First-principles data

| crystal | space group | case | theory | remark | result |
|---|---|---|---|---|---|
| CdGa4Bi4Se | R3m | - | r²SCAN | - | density 6.897 g/cm³; mean distance to the nearest neighbour 2.683 Å; lattice constant a 4.468 Å; lattice constant c 54.58 Å; mean distance from the Se site to its first shell of neighbours 2.461 Å |
| BIn2P3 | I-4m2 | - | HSE06@PBE | - | computed band gap 1.00 eV |
| In3LaN6Sc2 | P3m1 | - | PET-OMat-S (machine-learned potential) | without LO-TO splitting | highest zone-center phonon 574 cm-1 |
| LaNiCu2 | R-3m | - | PBEsol | without LO-TO splitting | highest zone-center phonon 251 cm-1 |
| C3SiTaTi | Imm2 | - | PBEsol | - | resistivity at 300 K 23.7 μΩ cm |
| AuK | Fm-3m | - | LDA | - | volume 32.0 Å³/atom |
| Li4S4Zr | I-42m | - | HSE06 | - | computed band gap 3.92 eV |
| AlLa3O | Pm-3m | sheared by +1.12% between the [110] and [001] axes | HSE06 | without LO-TO splitting | highest zone-center phonon 360 cm-1 |